Simulation summary

| Crystal | Space group | Case | Method | Result |
|---|---|---|---|---|
| Zr2GaN | R-3m | - | r²SCAN | density of states within about 0.2 eV of the Fermi level 0.377 states/eV per atom; mean Fermi velocity 4.812 10⁵ m/s |
| FePdAl2 | P4/mmm | - | r²SCAN+SOC | density of states within about 0.2 eV of the Fermi level 0.223 states/eV per atom |
| Zr2Co | I4/mcm | - | mBEEF | density of states within about 0.2 eV of the Fermi level 1.044 states/eV per atom |
| ScZrGa | I4mm | on the lattice of ScZrAl | AM05 | density of states within about 0.2 eV of the Fermi level 0.860 states/eV per atom; mean Fermi velocity 2.909 10⁵ m/s |
| NbRh | P4/mmm | +0.8% biaxial strain in the (100) plane | BEEF-vdW | density of states within about 0.2 eV of the Fermi level 0.883 states/eV per atom; mean Fermi velocity 5.766 10⁵ m/s; energy relative to the unstrained cell 2.134 meV/atom; mean in-plane stress, positive in tension 3.097 GPa |
| MgTi2B6 | P6/mmm | on the lattice of MgSc2B6 | GGA-PBEsol | density of states within about 0.2 eV of the Fermi level 0.253 states/eV per atom |
| inverse Heusler Fe2CoGe | - | - | r²SCAN | density of states within about 0.2 eV of the Fermi level 0.673 states/eV per atom; mean Fermi velocity 3.667 10⁵ m/s; spin polarisation near the Fermi level -40.78 %; largest spin moment on one atom 2.856 μB |
| BaPt3Cu2 | P6/mmm | - | DFT-LDA | density of states within about 0.2 eV of the Fermi level 0.458 states/eV per atom |